Calculated properties

gaseous BCl2(OtBu)⁻, doublet, anion of: (tert-butoxy)dichloroborane / ωB97X-D3(BJ) (remark: the ion is at best metastable) / Hirshfeld spin population on the tert-butoxide ligand: 0.18